Calculated properties

- SiC in Cc: DFT-PBEsol mean distance from the C site to its 4 nearest neighbours 1.778 Å